[r2SCAN+U] Ba3Mn2Ge4O14 (C2): electron band mass = 3.00 m₀
[r2SCAN+rVV10] ordered RhTeI0.5Br0.5 (Cm): electron band mass = 0.41 m₀
[r2SCAN+rVV10] Ba3AgUS6 (R-3c): electron band mass = 2.80 m₀
[r2SCAN+rVV10] MgIn2Te4 (I-42m): electron band mass = 0.16 m₀
[r2SCAN] KBS4O14 (Cc): electron band mass = 0.79 m₀
[r2SCAN+U+rVV10] Ni(AsF6)2 (P-1): electron band mass = 10.00 m₀
[r2SCAN] RaCuSi2O6 (I4/mmm): electron band mass = 49.00 m₀
[r2SCAN+rVV10] RbBaPaS4 (I4mm): electron band mass = 2.70 m₀